Computed values

Within r2SCAN, WRh2 (Immm) is found to have a calculated energy band gap of 0.00 eV. Within r2SCAN+rVV10, HgGa2Te2 (P-6m2) is found to have a V/N of 31.3 Å³/atom. Within r2SCAN, from the Fermi surface, PaRuGe (protactinium ruthenium germanide) (Pnma) is found to have an average plasma frequency ω$_p$ of 2.00 eV. FeW$_6$O$_{12}$ (iron tungsten oxide) (R3) was studied in HSE06, where its calculated E$_g$ (direct) equals 1.67 eV and its calculated E$_g$ (with SOC) equals 1.61 eV. The (210) surface of CaBe2Zn9 (I41/amd) was studied in r2SCAN, where its work function Φ equals 4.08 eV. ZrO$_2$ (zirconium oxide) (P4$_2$/nmc) was studied in AMSET (on r2SCAN's bands), where its μ$_e$ in the photodiode equals 31.6 cm²/(V s) and its mobility μ$_p$ of holes in the photodiode material equals 8.3 cm²/(V s). CuCdGaS$_3$ (copper cadmium gallium sulfide) (Cm) was studied in HSE06, where its calculated E$_g$ (direct) equals 1.41 eV, its ρ equals 4.51 g/cm³ and its energy relative to competing phases equals 29 meV per atom. The (11$\bar{2}$6) facet of AgTe$_3$ (silver telluride) (R$\bar{3}$m) was studied in r2SCAN, where its surface energy equals 0.10 J m-2.